monoclinic Na$_{2}$Zr$_{9}$C$_{6}$O$_{6}$ (space group C2/m, #12)
functional: DFT (r2SCAN)
density: 5.59 g/cc
cohesive energy: 7.04 eV per atom
N(E$_{F}$): 0.11 per eV per atom

trigonal Ti$_{9}$C$_{6}$Bi$_{2}$ (space group P$\bar{3}$1m, #162)
functional: DFT (r2SCAN)
formation energy per atom: -0.77 eV per atom

NaSr5Ca2MnMo7O32 (space group P-4), (001) surface
functional: r2SCAN+rVV10
χ (semilocal DFT): 6.07 eV
VBM depth below vacuum (semi-local functional): 7.43 eV

trigonal silicon mononitride (space group P$\bar{3}$m1, #164)
functional: hybrid DFT (HSE06)
calculated energy gap: 2.81 eV

triclinic KTlZn$_{2}$(BO$_{3}$)$_{2}$ (space group P$\bar{1}$, #2)
functional: hybrid DFT (HSE06)
calculated energy gap: 4.26 eV

tetragonal Na$_{2}$InGaGe$_{4}$N$_{8}$ (space group P$\bar{4}$, #81)
functional: r2SCAN+rVV10
compression modulus: 162 GPa

monoclinic Mg$_{3}$Zn$_{5}$Hf$_{4}$O$_{16}$ (space group P2, #3)
functional: revTPSS
density: 6.91 g/cc

Na2InGaTe4 (space group I-42m)
functional: r2SCAN+rVV10
density: 5.18 g/cc
decomposition energy (negative if stable): 3 meV per atom
cohesive energy: 2.95 eV per atom

monoclinic Cu$_{5}$Mo$_{4}$O$_{12}$ (space group C2/m, #12)
functional: DFT (r2SCAN)
density: 5.45 g/cc
decomposition energy (negative if stable): 115 meV per atom
cohesive energy: 5.09 eV per atom
N(E$_{F}$): 0.30 per eV per atom

orthorhombic ordered Sb$_{2}$Se$_{1.5}$S$_{1.5}$ (space group Pmc2$_{1}$, #26)
functional: r2SCAN+rVV10
shear modulus G: 16 GPa
elastic modulus: 42 GPa

tetragonal MgHfZr$_{2}$N$_{4}$ (space group I4/mmm, #139)
functional: DFT (r2SCAN)
formation energy per atom: -1.80 eV per atom

orthorhombic Ba$_{4}$Mn$_{2}$O$_{7}$ (space group Cmce, #64)
functional: DFT (r2SCAN)
V/N: 16.2 Å^3/atom

TaNi4IrCuTe2 (space group C2/m), (100) surface
functional: DFT (r2SCAN)
adsorption energy of intact H$_{2}$O (r²SCAN): -0.41 eV

monoclinic LaAu$_{3}$O$_{6}$ (space group C2/c, #15)
functional: DFT (r2SCAN)
formation energy per atom: -1.10 eV per atom

triclinic Li$_{6}$Zn$_{6}$SbO$_{4}$(AsO$_{4}$)$_{5}$ (space group P1, #1)
functional: DFT (r2SCAN)
calculated energy gap: 3.51 eV

tetragonal La$_{2}$SnO (space group I$\bar{4}$2d, #122)
functional: DFT (r2SCAN)
calculated energy gap: 0.00 eV

monoclinic Ho$_{3}$CoI$_{3}$ (space group P2$_{1}$/m, #11)
functional: DFT (r2SCAN)
remark: 4f levels left out
calculated energy gap: 0.00 eV

triclinic Ca$_{9}$Zn(AsO$_{4}$)$_{6}$(O$_{2}$) (space group P1, #1)
functional: r2SCAN+rVV10
V/N: 13.1 Å^3/atom

PbY2ThTe6 (space group C2/m)
functional: r2SCAN+rVV10
compression modulus: 28 GPa

cubic DyMgCu$_{4}$ (space group F$\bar{4}$3m, #216)
functional: DFT (r2SCAN)
remark: 4f moments left out
total magnetic moment per atom: 0.00 μB/atom

CaBe8N6 (space group C2/m), neutral N vacancy
functional: DFT (r2SCAN)
change in net magnetic moment per vacancy: 0.00 Bohr magnetons

tetragonal ScNb$_{2}$Os$_{4}$Al(111) surface (space group P4/mmm, #123)
functional: DFT (r2SCAN)
electron work function: 4.09 eV

orthorhombic Hg$_{2}$CdZnS$_{4}$(010) surface (space group P222$_{1}$, #17)
functional: DFT (r2SCAN)
surface energy: 0.19 J m-2

orthorhombic LiZn$_{2}$AlS$_{4}$ (space group Pmn2$_{1}$, #31)
functional: hybrid DFT (HSE06)
calculated energy gap: 4.13 eV

monoclinic NiB$_{48}$As$_{8}$ (space group Cm, #8)
functional: hybrid DFT (HSE06)
calculated energy gap: 2.15 eV

trigonal KTi3Nb2N6 (space group P-3m1, trigonal)
functional: DFT (r2SCAN)
calculated energy gap: 0.00 eV

Y2C electride (space group R-3m)
functional: DFT (r2SCAN)
shear modulus G: 33 GPa
elastic modulus: 85 GPa

monoclinic Mg$_{10}$Ni$_{3}$O$_{16}$(112) surface (space group Cm, #8), non-spin-polarized
functional: DFT (r2SCAN)
remark: may be polar
surface energy: 1.55 J m-2

BaLaMgFeO5 (space group P4mm), ion: H, by: interstitial, directions: 1
functional: a learned potential (on structures that it relaxed and DFT didn't)
ML-potential diffusion barrier for interstitial hydrogen along the most favourable path: 0.24 eV

CaCu5-type YCo$_{5}$(20$\bar{2}$1) surface
functional: DFT (r2SCAN)
surface energy: 2.08 J m-2

tetragonal Cu$_{17}$Hg$_{7}$Ge$_{7}$PS$_{32}$ (space group P$\bar{4}$2m, #111)
functional: r2SCANh
V/N: 19.5 Å^3/atom

trigonal SnV$_{16}$S$_{24}$ (space group P$\bar{3}$1m, #162)
functional: hybrid DFT (HSE06)
calculated energy gap: 0.00 eV